First-principles data

PBEsol ΔSCF on r²SCAN+rVV10 geometries predicts that a Cl atom (in a molecule with no bond to the surface; bonded to Si; accepting an H bond from O; one of 3 alike) of intact adsorbed Si(nPr)Cl3 on a-SiO2 with OH coverage of 4.1 nm⁻² (adsorption density 0.69 nm⁻²) (remark: not checked against measurements; one small patch, and a learned potential made the glass; the surface is metastable, as it has a lower form) has a core-level Cl 2p3/2 binding-energy shift (relative to Cl bonded to Si in gaseous Si(nPr)Cl3) of -0.28 eV.
RPBE ΔSCF on r²SCAN+rVV10 geometries predicts that a Cl atom (bonded to Si, and to Ru of the surface; one of 3 alike) of intact adsorbed SiHCl3 on bare Ru(0001) (coverage 0.99 per nm²) (remark: not checked against measurements; at best metastable, as a reacted form is lower) has a ΔBE(Cl 2p3/2) vs. Cl bonded to Si in SiHCl3(g) (adsorbate-free surface work function Φ added) of -1.00 eV.